compound	space group	theory	remark	formation energy per atom [eV/atom]
tetragonal Ti2CoNi	I4/mmm	LDA	doubtful: it includes the strain energy of another functional's geometry	-0.3
rhombohedral CoRh3P4S4	R3	PET-OMat-S (machine-learned potential)	-	-0.7
cubic CaLaAuGa	F-43m	r2SCAN	-	-0.7
monoclinic Ni4Mo3WO16	C2	PBEsol	-	-1.6
MgCuInTe3	Cm	LDA	-	-0.4
orthorhombic Ru3Si2B2	Cmmm	PET-MAD-S 1.6 (machine-learned potential)	-	-0.3
triclinic BaAu2SnSeO3	P1	SevenNet-0 (machine-learned potential)	-	-1.1
monoclinic AgMgInTe3	Cm	PBEsol	-	-0.4